potassium metaantimonate/potassium niobate heterostructure, (001) orientation, at the in-plane lattice constant of SrTiO₃ by a dielectric-dependent hybrid+SOC (remark: this method failed a lab check: barrier for electrons) => conduction band step from KSbO₃ to KNbO₃ 1.92 eV
silver(111)/lithium phosphate (010) (lithiophosphate type) interface by r2SCAN+rVV10 with HSE06 band edges => electron barrier height 4.54 eV